DFT results

crystal, method, remark, result
cubic Ni(111)/cubic BP(111)B, r²SCAN+rVV10, this method failed a lab check: work of separation, work of separation 3.11 J/m²
orthorhombic GeS(100)/tetragonal SnO2(110), r²SCAN+rVV10, -, work of separation 0.663 J/m²; shortest distance across 2.01 Å; interface dipole -1.19 eV
"tetragonal PrOCl(001)/cubic Ge(100), coincidence cell 2", r²SCAN+rVV10, -, work of separation 0.383 J/m²; shortest distance across 2.68 Å; interface dipole -0.0615 eV
Fm-3m Pt(111) on P-6m2 WN(0001), r²SCAN+rVV10, -, work of separation 7.14 J/m²; shortest distance across 2.67 Å; contact potential 0.478 eV
TiN(001) on TaN(10−11) (ε-TaN structure), r²SCAN+rVV10, -, work of separation 2.57 J/m²; work of adhesion (at most twice the metal's surface energy) 2.57 J/m²; contact angle 63.9 degrees; spacing 1.77 Å
hexagonal MoSe2(0001)/orthorhombic GdScO3(110), r²SCAN+rVV10, -, work of separation 0.411 J/m²; shortest distance across 3.08 Å; interface dipole 0.341 eV
rhombohedral RbTbSe2(0001)/orthorhombic MgTi2O5(001), r²SCAN+rVV10, -, work of separation 0.449 J/m²; shortest distance across 2.80 Å; interface dipole -1.83 eV
P63/mmc WSe2(0001) on P-4m2 CdZnTe2(100) [zincblende (110)], r²SCAN+rVV10, -, work of separation 0.218 J/m²; shortest distance across 3.50 Å; interface dipole -0.0339 eV